1. ordered BaTeSe0.5S1.5 (Fmm2, #42): DFT (LDA) (remark: doubtful: it includes the strain energy of another functional's geometry) mixing energy relative to BaTeSe2 and BaTeS2 in the P4mm structure 7.621 meV/atom
2. ordered Rb0.25K0.5Na0.25Br (P2/m, #10), ε_biax = +3% in the (001) plane, all other strains zero: DFT (r2SCAN) strain-induced change in total energy 6.590 meV/atom, mean biaxial stress (tension positive) 0.935 GPa